Computed values

compound & space group & system & theory & result \\
\hline
wolframite InNbO$_4$ & - & - & G0W0+BSE & binding energy of the lowest Q = 0 exciton 0.550 eV; lowest dipole-allowed exciton energy 4.875 eV; strong-absorption onset (α = 10 μm⁻¹) 4.802 eV; optical reflectance for 589 nm light 15.14 %; optical constant n at 589 nm 2.274 \\
orthorhombic BrCl2Li2Rb & #71 & under uniaxial strain of +1.6% in the [010] direction & HSE06+BSE & binding energy of the lowest Q = 0 exciton 0.885 eV; lowest dipole-allowed exciton energy 5.180 eV; refractive index n at 589 nm with electron-hole interaction 1.826 \\
monoclinic Sr$_3$V$_2$O$_8$ & C2/m & - & HSE06+BSE & binding energy of the lowest Q = 0 exciton 1.966 eV; lowest dipole-allowed exciton energy 3.653 eV; refractive index n at 589 nm with electron-hole interaction 1.995 \\
CsRb2CdF5 & Immm & - & HSE06+BSE & binding energy of the lowest Q = 0 exciton 1.495 eV; lowest dipole-allowed exciton energy 5.483 eV; strong-absorption onset (α = 10 μm⁻¹) 5.357 eV; optical reflectance for 589 nm light 4.383 %; optical constant n at 589 nm 1.530 \\